DFT results

Task: estimate the transition-state theory on r2SCAN+rVV10 (no better than guessing on published processes) result for the initial uptake of Mo(C6H6)2 after the inhibitor acetic acid (100 Pa; a layer with a one-molecule gap in each cell wherever it stays) on bare W(110) versus amorphous Si3N4 with 4.3 NH2 and 4.3 NH per nm² (precursor at 10 Pa) (remark: this method missed its lab check on sticking probabilities; first steps on ideal surfaces, not a film's selectivity; one patch of a glass that a learned potential made; the slab has a lower form; this approach missed its lab check on selectivity; uptake on Si3N4 is rough; uptake on W(110) is rough).
Answer: orders of magnitude by which uptake on W(110) is faster than on Si<sub>3</sub>N<sub>4</sub> at 150 °C -29.8, orders of magnitude by which uptake on W(110) is faster than on Si<sub>3</sub>N<sub>4</sub> at 250 °C -24.2 and orders of magnitude by which uptake on W(110) is faster than on Si<sub>3</sub>N<sub>4</sub> at 350 °C -20.3

Task: estimate the r2SCAN+rVV10//rev-vdW-DF2 result for an adsorbed layer of (CH<sub>3</sub>)<sub>3</sub>CN on Si-terminated TaSi<sub>2</sub>(10-12) (A = 2.04 nm²) (remark: not checked against measurements).
Answer: Ē_f per adsorbate (θ = 0.5 nm⁻², zero of energy: CH<sub>4</sub>(g), NH<sub>3</sub>(g), H<sub>2</sub>(g)) 1.87 eV, Ē_f per adsorbate (θ = 1.0 nm⁻², zero of energy: CH<sub>4</sub>(g), NH<sub>3</sub>(g), H<sub>2</sub>(g)) 1.89 eV, Ē_f per adsorbate (θ = 1.5 nm⁻², zero of energy: CH<sub>4</sub>(g), NH<sub>3</sub>(g), H<sub>2</sub>(g)) 1.98 eV, Ē_f per adsorbate (θ = 2.0 nm⁻², zero of energy: CH<sub>4</sub>(g), NH<sub>3</sub>(g), H<sub>2</sub>(g)) 1.99 eV, Ē_f per adsorbate (θ = 2.5 nm⁻², zero of energy: CH<sub>4</sub>(g), NH<sub>3</sub>(g), H<sub>2</sub>(g)) 2.04 eV and Ē_f per adsorbate (θ = 2.9 nm⁻², zero of energy: CH<sub>4</sub>(g), NH<sub>3</sub>(g), H<sub>2</sub>(g)) 2.13 eV

Task: estimate the r2SCAN + one-dimensional multiphonon theory with HSE06 coupling result for a vanadium dopant on an indium site in bixbyite In<sub>2</sub>O<sub>3</sub> (#206) (at the In site with 6 O neighbors (average distance 2.19 Å), spin moment 1 μB in the +1 charge state and 2 μB in the 0 charge state) (remark: one charge would lose its carrier to a band; other routes probably dominate; such values missed their lab check badly, and real capture can be far faster).
Answer: direct MPE electron capture cross section at 300 K (initial charge +1) 2.4e-22 cm²

Task: estimate the transition-state theory on optB88-vdW//r2SCAN+rVV10 result for the reaction [C5H7O2]* + HfCp(NMe2)3 → NMe2* + [C5H7O2]Hf(C5H5)(NMe2)2* (HfCp(NMe2)3 = (cyclopentadienyl)tris(dimethylamido)hafnium) at a full inhibitor layer of acetylacetone (enol) (bound by Hacac → C5H7O2* + ½ H2; 2.7 per nm²) on clean W(110) (surface cell area 1.48 nm², p = 10 Pa) (remark: not checked against measurements; from a constrained structure, not a true saddle; with estimated vibrations).
Answer: decadic logarithm of the rate coefficient in s⁻¹ for reaction out of the adsorbed state at 250 °C -35.4

Q: What does scalar-relativistic PBE0 give for the Ta + Os system (two neutral atoms in free space) (lowest-energy state found, classical scattering from the repulsive branch, as a function of c.m. collision energy) (remark: not checked against measurements)?
A: The momentum-transfer cross section at 100 eV is 4.96 Å², the momentum-transfer cross section at 300 eV is 3.46 Å², the momentum-transfer cross section at 1000 eV is 2.13 Å² and the momentum-transfer cross section at 3000 eV is 1.27 Å².

Task: estimate the PBEsol on HSE06 geometries result for Al<sub>i</sub> in wurtzite AlN (charge 0, spin 1/2, about Cs symmetry, nucleus: N with 5 Al at 1.85 to 2.11 Å, 3.26 Å from the atom with the most spin).
Answer: isotropic ¹⁴N hfcc 28.8 MHz, axial part b of the ¹⁴N hyperfine interaction (A∥ = a<sub>iso</sub> + 2b) 2.61 MHz, C<sub>Q</sub>(¹⁴N) -1.66 MHz and integrated spin magnetization in the atom's Voronoi volume 0.065 electrons

Task: estimate the PBE0-D3(BJ)/SMD//B3LYP-D4 with 12 explicit outer waters result for the reaction of [PtCl(H2O)3]⁺ with Cl⁻ in water to give dissolved [PtCl2(H2O)2] and H2O (remark: the same calculation in ωB97M-V/SMD missed its lab check; the method's mean absolute error on like measurements is 2.2 log units).
Answer: log K for binding at 25 °C 3.2

Q: What does PBEsol + defect scattering theory give for C<sub>i</sub> in molybdenum silicide (Mo<sub>5</sub>Si<sub>3</sub>) (#140) (remark: not checked against measurements)?
A: The orientationally averaged specific residual resistivity (dilute limit) is 33.9 μΩ cm per at.%.

Q: What does r2SCAN-D4//ωB97X-D3(BJ) give for the gas-phase ion-pair formation e⁻ + SnHEt2 → SnEt2⁺ + H⁻ + e⁻ (remark: not checked against measurements)?
A: The thermochemical threshold at 0 K is 8.63 eV.

Q: What does HSE06 on r2SCAN+rVV10 geometries give for wurtzite AlN with Zn on 4.17% of the cation sites and V on 2.08% of the cation sites (stress-free, one quasi-random Al45Zn2VN48 cell, uniform polarization reversal through the layered hexagonal structure)?
A: The calculated energy band gap (at the transition state) is 1.69 eV.

Q: What does DFT-PBEsol give for Cu<sub>i</sub> in monoclinic Ga<sub>2</sub>O<sub>3</sub> (net charge +1 e)?
A: The separation between the copper atom and each of its 2 nearest oxygen atoms is 1.80 Å, the radial force constant k<sub>r</sub> between Cu and each of its 2 nearest O neighbours is 17.4 eV/Å², the separation between the copper atom and each of its 2 nearest gallium atoms is 2.44 Å and the radial force constant k<sub>r</sub> between Cu and each of its 2 nearest Ga neighbours is 3.8 eV/Å².

Q: What does r2SCAN+rVV10 give for isolated Ir atom on a suspended pristine 1T-ZrS<sub>2</sub> monolayer (at the saddle point for penetration through the sheet)?
A: The out-of-plane distance from the center plane of the sheet is 0.17 Å, the net Bader charge of Ir is -0.21 e, the Hirshfeld magnetic moment of Ir is 0.24 μ_B, the N↑ − N↓ is 1 μ_B, the d<sub>min</sub>(Ir–S) is 2.37 Å and the d<sub>min</sub>(Ir–Zr) is 2.53 Å.